With PBEsol, we obtain for the (001) surface of Ta2Nb2Ru (space group I4/mmm) (16.3 Å film) an average DOS within approximately ±0.2 eV of the Fermi level of 1.262 states/eV per atom. With LDA, we obtain for the (0001) surface of Ir2In3 (space group P-3m1) (22.0 Å film) an average DOS within approximately ±0.2 eV of the Fermi level of 0.558 states/eV per atom. With rev-vdW-DF2, we obtain for a (110) film of TiV2Mo (around 9 Å in thickness) an average DOS within approximately ±0.2 eV of the Fermi level of 1.607 states/eV per atom. With HISS, we obtain for the (100) Nb2Ti3C5 surface (space group C2/m, no. 12) (d_slab = 17.8 Å) an average DOS within approximately ±0.2 eV of the Fermi level of 0.197 states/eV per atom.